Calculated properties

| Crystal | Space group | Case | Functional | Remark | Result | experimental value |
|---|---|---|---|---|---|---|
| Ag<sub>3</sub>Al | - | (11-20)-oriented film, slab thickness of about 9 Å | DFT (PBEsol) | - | lattice constant a 5.005 Å; lattice constant b 9.033 Å; mean distance to the nearest neighbour 2.695 Å; height between the outermost atoms 7.173 Å | - |
| BaLa<sub>2</sub>O<sub>2</sub> | I4/mmm | (101) surface plane, 4.1-Å-thick slab | HSE06 hybrid DFT | - | calculated band gap 0.26 eV | - |
| FeCo<sub>4</sub>Ni<sub>7</sub> | P-1 | (001) surface plane, 12.0-Å-thick slab | r2SCAN meta-GGA | - | density of states within about 0.2 eV of the Fermi level 0.844 states/eV per atom; spin polarisation near the Fermi level -66.55 %; largest spin moment on one atom 3.098 μB | - |
| Ba2InO3Cl | P4/nmm | - | HSE06 hybrid DFT | - | calculated band gap 3.43 eV | - |
| Sc<sub>4</sub>Co | I4/m | - | HSE06 hybrid DFT | doubtful: it includes the strain energy of another functional's geometry | energy of formation -0.06 eV/atom | - |
| InAlP2 | P-4m2 | - | rSCAN | - | calculated widest gap near the Fermi level 1.907 eV; calculated gap between filled and empty levels 1.907 eV | Al0.5In0.5P (alloy, F-43m): smallest direct gap 2.61 eV (film, 6e+17 carriers per cm³, p-type cladding layer in laser structure, photoreflectance) |
| BaHfP2O8 | C2/m | - | HSE06 hybrid DFT | - | lattice constant a 8.640 Å; lattice constant b 5.304 Å; lattice constant c 7.913 Å | - |
| In<sub>2</sub>SeS | P-6m2 | Se-site P, 12.5% P substitution | rev-vdW-DF2 | doubtful: the moment doesn't fit the electron count, so bands are partly filled on this k-mesh | net spin moment of the cell 0.557 μB; largest spin moment on one atom 0.065 μB | - |
| V<sub>4</sub>Co<sub>4</sub>SiGe<sub>3</sub> | P-43m | - | SevenNet-l3i5 (machine-learned potential) | - | energy of formation -0.32 eV/atom | - |
| Bi<sub>2</sub>InSe<sub>4</sub>I | C2/m | neutral antisite In on the Bi sublattice, 24-atom supercell, elemental reference states | HSE06 hybrid DFT | doubtful: it includes the strain energy of another functional's geometry | defect formation energy 0.21 eV | - |
| HfNbNiSi<sub>2</sub> | C2/m | - | OFR2 | - | density of states within about 0.2 eV of the Fermi level 0.510 states/eV per atom | - |
| SrAu<sub>2</sub>ZnSn | I-4m2 | (100) surface plane, 6.6-Å-thick slab | r2SCAN+SOC | doubtful: it includes the strain energy of another functional's geometry | surface energy 0.83 J/m2 | - |
| SrRu<sub>4</sub>Sb<sub>12</sub> | Im-3 | Sb-site In, 1 of 24 replaced | r2SCAN meta-GGA | - | density of states within about 0.4 eV of the Fermi level 0.515 states/eV per atom | - |
| Cd<sub>3</sub>Hg<sub>2</sub>S<sub>4</sub>Se | I-4m2 | - | r2SCAN+D3(BJ) | - | calculated smallest direct gap 0.500 eV | - |
| PdZn8 | I4/mmm | Ag substituting for Zn (next to 2 Pd and 10 Zn), 1 in 24 | r2SCAN meta-GGA | - | lattice constant a 8.171 Å; lattice constant c 3.785 Å; mean distance from the doped site to its 12 nearest neighbours 2.740 Å; change in volume per atom 1.052 % | - |
| PbAt2 | Cmc21 | - | DFT-LDA | - | volume 41.5 Å³/atom | - |